Calculated properties

* La substituting for Hf at the 180° domain wall on (010) in ferroelectric orthorhombic (Pca2_1) Hf<sub>0.5</sub>Zr<sub>0.5</sub>O<sub>2</sub>, with the tetragonal pattern reversed and the polar layers in register, which is locally Pbca, cations ordered in planes that alternate along c, at +1% biaxial strain across the polar axis, charge -1, defect at (0, 0, 0) of the non-polar parent's cell, one defect per 53 Å² of wall: r2SCAN+rVV10 minimum bond length at La in the minimum-energy configuration at the domain wall 2.25 Å, Q<sub>B</sub>(La), lowest-energy site at the wall 2.14 e, minimum bond length at La in the domain where the defect is lowest in energy 2.24 Å, Bader charge on La in the energetically favoured domain 2.14 e